Calculated properties

Compound & Space group & System & Method & Remark & Result & experimental value \\
\hline
KNa2P & Pmmn & +1.5% biaxial strain in the (001) plane & WC & - & theoretical band gap 0.32 eV & - \\
Pd$_3$S & #63 & - & HSE06 hybrid DFT & - & electronic DOS in a window of about ±0.2 eV centered on the Fermi energy 0.190 states/eV per atom & - \\
TaIr$_2$Ga & #139 & - & HSE06 hybrid DFT & - & lowest q = 0 optical phonon frequency ν$_{opt}$ (minus sign if imaginary) 116.4 cm⁻¹ & - \\
Cs5AgBr4 & I4/mmm & - & PET-MAD-S 1.6 (machine-learned potential) & - & incompressibility 10 GPa & - \\
Na2CdPbO4 & I-42m & - & DFT-LDA & - & E$_f$ -1.39 eV/atom & - \\
Be$_2$Si$_2$AsP$_3$ & #5 & - & DFT (PBEsol) & - & volume per atom 17.0 Å^3/atom & - \\
Pt$_2$Ag & #164 & - & DFT (PBEsol) & - & volume per atom 15.4 Å^3/atom & - \\
orthorhombic SiS2 & Ibam & -1.5% uniaxial strain along [100] & HSE06+BSE & - & E$_b$ (lowest direct exciton) 1.143 eV; refractive index at 589 nm including excitonic effects 2.200 & - \\
In$_3$AlAs$_2$Sb$_2$ & #156 & -1% [0001] uniaxial strain & r2SCAN meta-GGA & - & cell parameter a 4.399 Å; lattice parameter c 14.37 Å; ρ 5.272 g/cc; mean nearest-neighbour (NN) spacing 2.642 Å; shortest Sb nearest-neighbour distance 2.758 Å; largest Sb–ligand distance in the first coordination shell 2.819 Å & - \\
R-Nb2O5 & C2/m & -1% uniaxial strain along [001] & r2SCAN meta-GGA & - & static k value 25.8 & unstrained Nb2O5 (amorphous): static permittivity = 40 \\
CoSi2Al6 & P-62m & - & SCAN & - & theoretical band gap 0.00 eV & - \\
Ba$_2$PbSrO$_4$ & #65 & - & MS0 & - & E$_f$ -2.32 eV/atom & - \\
ZnGeO$_3$ & #38 & - & DFT (PBEsol) & - & lowest q = 0 optical phonon frequency ν$_{opt}$ (minus sign if imaginary) 42.13 cm⁻¹ & - \\
ZnYSn$_2$ & #123 & - & HSEsol & - & volume per atom 22.4 Å^3/atom & - \\
Na$_2$InGaSe$_4$ & #82 & - & HISS & - & theoretical band gap 2.96 eV & - \\
Sr$_2$ZnO$_3$ & #71 & - & DFT-LDA & - & average high-frequency dielectric constant 4.539; static refractive index n(0) averaged over directions 2.131 & - \\
Rh$_3$Sn & #194 & - & HSE06 hybrid DFT & - & theoretical band gap 0.00 eV & - \\
ZrAuZn2 & Fm-3m & - & HSE06 hybrid DFT & - & electronic DOS in a window of about ±0.2 eV centered on the Fermi energy 0.405 states/eV per atom; avg. Fermi velocity v$_F$ 5.735 10⁵ m/s; Hill shear modulus 41.53 GPa; polycrystalline Young's modulus (Hill) 112.0 GPa; C$_{11}$ 160.8 GPa; C$_{12}$ 104.7 GPa & - \\
LaPt2AgSi2 & P-3m1 & - & DFT (PBEsol) & - & electronic DOS in a window of about ±0.2 eV centered on the Fermi energy 0.549 states/eV per atom; Hill shear modulus 42.11 GPa; polycrystalline Young's modulus (Hill) 114.6 GPa; C$_{11}$ 228.6 GPa; C$_{12}$ 121.5 GPa; C$_{13}$ 102.3 GPa & - \\
Ga4TeSe2S & Pm & - & PET-MAD-S 1.6+D3(BJ) (machine-learned potential) & - & volume per atom 25.4 Å^3/atom & - \\
macedonite (PbTiO$_3$) & - & - & TASK & - & theoretical band gap 2.65 eV & - \\
Cu$_3$Ga$_2$ & #12 & - & HSE06 hybrid DFT & - & electronic DOS in a window of about ±0.2 eV centered on the Fermi energy 0.231 states/eV per atom & - \\
MgZn$_3$O$_4$ & #65 & -0.8% [100] uniaxial strain & HSE06+BSE & - & refractive index at 589 nm including excitonic effects 2.088 & - \\
Na$_2$InAlS$_4$ & #82 & - & r2SCAN meta-GGA & - & E$_f$ -1.26 eV/atom & - \\
Hg$_2$SnGeAs$_4$ & #82 & - & DFT (PBEsol) & - & volume per atom 26.6 Å^3/atom & - \\
TaNb3As2P2 & Cm & -2.4% biaxial strain in the (001) plane & r2SCAN meta-GGA & without LO-TO splitting & highest phonon wavenumber at q = 0 (without LO–TO splitting) 403 cm⁻¹ & - \\
Nb$_2$PtAl$_3$ & #65 & - & DFT (PBEsol) & - & electronic DOS in a window of about ±0.2 eV centered on the Fermi energy 0.323 states/eV per atom & - \\
AlB2N3 & P-4m2 & +1.5% biaxial strain in the (001) plane & PET-OMAD-S (machine-learned potential) & - & volume per atom 7.4 Å^3/atom & - \\
PbSiS4 & I-4 & - & DFT-LDA & doubtful: it relaxed to a cell whose proportions differ from the given one's by over 8% & lowest q = 0 optical phonon frequency ν$_{opt}$ (minus sign if imaginary) 75.98 cm⁻¹ & - \\
Ti2MoS5Se & Cm & - & rVV10 & - & electronic DOS in a window of about ±0.2 eV centered on the Fermi energy 0.546 states/eV per atom; Hill shear modulus 23.84 GPa; polycrystalline Young's modulus (Hill) 61.66 GPa; Poisson's ratio ν$_H$ in the Hill approximation 0.293 & - \\
Be$_2$CdZnS$_4$ & #156 & - & DFT (PBEsol) & - & E$_f$ -0.82 eV/atom & - \\
Al$_2$BAs$_3$ & #156 & +0.5% [0001] uniaxial strain & DFT-LDA & - & strain energy 0.243 meV/atom; uniaxial stress (+ tensile, − compressive) 0.902 GPa & - \\